Calculated properties

crystal & symmetry & system & method & remark & energy relative to the I-4 order [meV/atom] \\
\hline
Ag2CuNTe4 & P-42c & - & OFR2 & doubtful: it includes the strain energy of another functional's geometry & 5.962 \\
AgAuGa2Se4 & Fmm2 & - & PBEsol & - & 29.00 \\
SnGeSi6 & C2 & ordered variant in C2 & LDA & doubtful: it includes the strain energy of another functional's geometry & -1.545 \\
MgBeSnPbAs4 & P1 & - & PBEsol & - & -5.933 \\
BeZnGe2N4 & I-42m & - & PET-OMAD-S (machine-learned potential) & - & -4.304 \\
Li2ZnGeS4 & Fmm2 & - & PBEsol & - & 18.14 \\
Na2AgBiS4 & P-42c & P-4 order with 67% unlike pairs & GAM & doubtful: it includes the strain energy of another functional's geometry & 29.71 \\
Hg2MgZnSe4 & Aem2 & - & r2SCAN & - & -0.721 \\
CaMgPb2P4 & I-42m & - & CAM-B3LYP & doubtful: it includes the strain energy of another functional's geometry & 25.98 \\
BeHgGe2P4 & Ama2 & - & PBEsol & - & 21.55 \\
BiGa2AlN4 & Ama2 & - & HSE06 & - & 1.183 \\
Ag2CuAsSe4 & Aem2 & - & r2SCAN & doubtful: it includes the strain energy of another functional's geometry & 58.78 \\
SnGe2C4Si & I-42m & - & HSE06 & - & -14.88 \\
LiAgIn2Se4 & Aem2 & - & AM05 & doubtful: it includes the strain energy of another functional's geometry & 36.32 \\
AgZnNbO4 & C2 & C2 order & PBEsol & - & -8.172 \\
Cu2ZnSnS4 & Fmm2 & - & PBE0-1/3 & doubtful: it includes the strain energy of another functional's geometry & 2.857 \\
AgLiIn2Te4 & Aem2 & - & revM06 & doubtful: it includes the strain energy of another functional's geometry & 37.94 \\
K2Au4AsP & P1 & - & HSE06 & doubtful: it includes the strain energy of another functional's geometry & 1.646 \\
Cd4SeSPo2 & Fmm2 & - & LDA & doubtful: it includes the strain energy of another functional's geometry & 21.95 \\
BeCu2SnSe4 & Ama2 & - & HSE06 & doubtful: it includes the strain energy of another functional's geometry & 100.5 \\
InGa2AlSb4 & Aem2 & - & HSE06 & doubtful: it includes the strain energy of another functional's geometry & 2.445 \\
Li2BeSiTe4 & Fmm2 & - & HSE06 & doubtful: it includes the strain energy of another functional's geometry & 48.47 \\
CuHg2GaSe4 & Ama2 & - & PBEsol+U & doubtful: it includes the strain energy of another functional's geometry & 8.867 \\
MgBeSnPbP4 & Ama2 & - & PBEsol & - & 24.99 \\